Simulation summary

orthorhombic IrV, -0.5% uniaxial strain along [100] by revTPSS => avg. Fermi velocity vF 2.860 10⁵ m/s
AgCs2F6Tl [Fm-3m] by DFT (LDA) => calculated bandgap energy 0.48 eV